Calculated properties

1. CaPt3Ga4 (P4/mmm), on the lattice of SrPt3Ga4: N12 computed bandgap 0.0 eV
2. YAlO3 (Pnma): HSE06 computed bandgap 7.4 eV
3. La2CoGe (R3m), on the lattice of La2CoSi: r2SCAN+rVV10 computed bandgap 0.0 eV
4. zincblende GaN, -1.6% biaxial strain in the (001) plane: r2SCANh computed bandgap 2.9 eV; vs experimental value: unstrained GaN (cubic, F-43m): band gap = 3.3 eV
5. Ga2CS (I-42d), -2.4% biaxial strain in the (100) plane: HSE06 computed bandgap 2.3 eV
6. CdIn2SnO6 (R-3): PBEsol computed bandgap 0.9 eV
7. ordered Ga0.6Al0.4P (I-4m2): r2SCAN computed bandgap 1.9 eV
8. K2AgF5 (P4/mmm): HSE06 (remark: doubtful: it relaxed to a cell whose proportions differ from the given one's by over 8%) computed bandgap 1.6 eV
9. YSeI (Pmmn): HSE06+D3 computed bandgap 3.2 eV
10. CaInAlCl6 (P312): HISS computed bandgap 5.0 eV
11. CaScNi2As2 (P-3m1), on the lattice of CaYNi2As2: HSE03+SOC computed bandgap 0.0 eV
12. In3Al2As5 (R3m), +1.5% uniaxial strain along [0001]: LDA (remark: doubtful: the gap is so narrow that the bands may be crossed or inverted) computed bandgap 0.0 eV
13. Nb4Ti3Mo2 (P-3m1): HISS+SOC computed bandgap 0.0 eV
14. Cu3AuZn4 (P4/mmm), on the lattice of Pt3AuZn4: HSE06 computed bandgap 0.0 eV
15. RbRhO2 (R-3m): B1WC computed bandgap 2.9 eV
16. ordered ZnS0.25Se0.25Te0.5 (Cm): DD-r2SCANH computed bandgap 1.7 eV
17. ordered Ba0.5Ca0.5Mo2O4 (Amm2), +2.4% uniaxial strain along [001]: HISS+SOC computed bandgap 0.0 eV
18. Bi3SbS4Br4 (P1): LDA computed bandgap 1.2 eV
19. InAl2NAs2 (Cm), at 8 GPa: HSE06 computed bandgap 0.0 eV
20. ordered SnS0.2Se0.4Te0.4 (I4mm): HSE06 computed bandgap 0.3 eV
21. MoNi (P4/mmm): r2SCAN+SOC computed bandgap 0.0 eV
22. MgLa2SiO6 (I4/m), +2.4% biaxial strain in the (001) plane: HSE06 computed bandgap 5.2 eV
23. CaO2 (Immm): r2SCAN-L computed bandgap 2.0 eV
24. LaIn2O4I (P4/mmm): B3LYP+SOC computed bandgap 0.7 eV
25. BiTlF6 (R-3): HSE06 computed bandgap 3.5 eV
26. ScAl2CNO (R-3m), +1.5% uniaxial strain along [11-20]: HSE06 computed bandgap 1.0 eV
27. Cs3In2I5 (C2/m): HSE06 computed bandgap 2.9 eV
28. NiAs-type IrSb, +2.4% uniaxial strain along [1-100]: HSE06 computed bandgap 0.0 eV
29. ordered MgSe0.4Te0.6 (I-4m2), -1.6% uniaxial strain along [001]: r2SCAN+SOC computed bandgap 2.6 eV
30. ordered Ga0.8Al0.2As0.6Sb0.4 (R3m), -2.4% biaxial strain in the (10-10) plane: HSE06 computed bandgap 0.4 eV
31. InGa3NP2As (Pmm2): HSE06 computed bandgap 0.6 eV
32. Ga2BP3 (Cmc21): HSE06 computed bandgap 1.9 eV